We ran HSE06 on r²SCAN geometries on Zn2SnO4 (P4122) with Cl on 6.25% of the O sites (3.1×10²¹ cm⁻³) (periodic array of neutral dopants, site beside 3 Zn and 1 Sn, at the undoped r2SCAN lattice, no spin-orbit coupling) (remark: this method missed its lab check) and found that its rise of the absorption edge (undoped host with as many electrons in rigid bands) is 1.940 eV, its optical effective mass (undoped host with as many electrons in rigid bands) is 0.567 m_e and its unscreened plasma energy (undoped host with as many electrons in rigid bands) is 2.74 eV.
When Zn-site-doped ZnSe (F-43m) with 3.4×10²⁰ Li atoms per cm³ (1.56% of that sublattice) (neutral dopants in a periodic supercell, undoped r2SCAN lattice parameters, without SOC) is calculated with DFT (r2SCAN) (remark: the same calculation in HSE06 missed its lab check), the rise of the absorption edge (undoped host with as many holes in rigid bands) is 0.186 eV, the optical effective mass (undoped host with as many holes in rigid bands) is 0.680 m_e and the unscreened plasma energy (undoped host with as many holes in rigid bands) is 0.835 eV.
We ran LAK on r²SCAN geometries on InAs (F-43m) with Sn on 6.25% of the As sites (1.1×10²¹ cm⁻³) (periodic array of neutral dopants, at the undoped r2SCAN+rVV10 lattice, no spin-orbit coupling) (remark: the same calculation in HSE06 missed its lab check; the band is ill-defined at some k-points) and found that its rise of the absorption edge is 0.343 eV.
When ZnTe (F-43m) with Li on 3.12% of the Zn sites (5.6×10²⁰ cm⁻³) (periodic array of neutral dopants, at the undoped r2SCAN+rVV10 lattice, no spin-orbit coupling) is calculated with LAK on r²SCAN geometries (remark: the same calculation in HSE06 missed its lab check), the rise of the absorption edge is 0.300 eV, the optical effective mass of the holes is 0.542 m_e and the unscreened plasma energy is 1.19 eV.
When Ga-site-doped GaSb (F-43m) with 2.7×10²⁰ Be atoms per cm³ (1.56% of that sublattice) (periodic doping, neutral charge state, lattice vectors held at pristine r2SCAN+rVV10 values, SOC off) is calculated with TASK on r²SCAN geometries (remark: the same calculation in HSE06 missed its lab check), the rise of the absorption edge (undoped host with as many holes in rigid bands) is 0.322 eV, the optical effective mass (undoped host with as many holes in rigid bands) is 0.293 m_e and the unscreened plasma energy (undoped host with as many holes in rigid bands) is 1.14 eV.
We ran TASK on r²SCAN+rVV10 geometries on Nb-doped 2H-MoTe2 (P63/mmc) with 2% of Mo sites substituted (2.6×10²⁰ cm⁻³) (non-SOC calculation, bulk layered phase, ordered array of charge-neutral dopants, undoped lattice constants from r2SCAN+rVV10) (remark: the same calculation in HSE06 missed its lab check) and found that its rise of the absorption edge (undoped host with as many holes in rigid bands) is 0.056 eV, its optical effective mass (undoped host with as many holes in rigid bands) is 1.09 m_e and its unscreened plasma energy (undoped host with as many holes in rigid bands) is 0.572 eV.
We ran TASK on r²SCAN geometries on InSb (F-43m) with S on 1.56% of the Sb sites (2.3×10²⁰ cm⁻³) (periodic array of neutral dopants, at the undoped r2SCAN+rVV10 lattice, no spin-orbit coupling) (remark: the same calculation in HSE06 missed its lab check) and found that its rise of the absorption edge (undoped host with as many electrons in rigid bands) is 0.963 eV, its optical effective mass (undoped host with as many electrons in rigid bands) is 0.175 m_e and its unscreened plasma energy (undoped host with as many electrons in rigid bands) is 1.33 eV.
When Nb-doped 2H-MoTe2 (P63/mmc) with 4.17% of Mo sites substituted (5.4×10²⁰ cm⁻³) (non-SOC calculation, bulk layered phase, ordered array of charge-neutral dopants, undoped lattice constants from r2SCAN+rVV10) is calculated with TASK on r²SCAN+rVV10 geometries (remark: the same calculation in HSE06 missed its lab check), the rise of the absorption edge (undoped host with as many holes in rigid bands) is 0.100 eV, the optical effective mass (undoped host with as many holes in rigid bands) is 1.13 m_e and the unscreened plasma energy (undoped host with as many holes in rigid bands) is 0.813 eV.
When GaN:Zr (P6_3mc, N_Zr = 6.1×10²⁰ cm⁻³, substitutional on 1.39% of the Ga sublattice) (neutral dopants in a periodic supercell, undoped r2SCAN lattice parameters, without SOC) is calculated with LAK on r²SCAN geometries (remark: the same calculation in HSE06 missed its lab check), the rise of the absorption edge (undoped host with as many electrons in rigid bands) is 1.049 eV, the optical effective mass (undoped host with as many electrons in rigid bands) is 0.373 m_e and the unscreened plasma energy (undoped host with as many electrons in rigid bands) is 1.50 eV.
When InSb (F-43m) with C on 6.25% of the Sb sites (9.0×10²⁰ cm⁻³) (periodic array of neutral dopants, at the undoped r2SCAN+rVV10 lattice, no spin-orbit coupling) is calculated with TASK on r²SCAN geometries (remark: the same calculation in HSE06 missed its lab check), the rise of the absorption edge (undoped host with as many holes in rigid bands) is 0.624 eV, the optical effective mass (undoped host with as many holes in rigid bands) is 0.387 m_e and the unscreened plasma energy (undoped host with as many holes in rigid bands) is 1.79 eV.
When P63mc ZnO containing 1.2×10²¹ cm⁻³ of As_Zn substitutional defects (2.78% of Zn sites) (supercell with periodic neutral dopants, lattice constants from r2SCAN for the undoped host, m site, no spin-orbit) is calculated with HSE06 on r²SCAN geometries (remark: this method missed its lab check; another form is close in energy, and other methods may prefer it), the rise of the absorption edge (undoped host with as many electrons in rigid bands) is 1.320 eV, the optical effective mass (undoped host with as many electrons in rigid bands) is 0.447 m_e and the unscreened plasma energy (undoped host with as many electrons in rigid bands) is 1.90 eV.
When ZnTe (F-43m) at 6.25% I occupancy of the Te site (1.1×10²¹ I atoms per cm³) (periodic doping, neutral charge state, lattice vectors held at pristine r2SCAN+rVV10 values, SOC off) is calculated with TASK on r²SCAN geometries (remark: the same calculation in HSE06 missed its lab check), the rise of the absorption edge (undoped host with as many electrons in rigid bands) is 0.683 eV, the optical effective mass (undoped host with as many electrons in rigid bands) is 0.304 m_e and the unscreened plasma energy (undoped host with as many electrons in rigid bands) is 2.25 eV.